Calculated properties

1. Sr impurity in 400-nm-thick Ga20In16N36 with a doping concentration of 3 × 10¹⁶ cm⁻³: drift-diffusion with HSE06 capture coefficients and PBE+U band edges corrected to HSE06 Voc 1.26 V, photovoltaic efficiency 9.05 %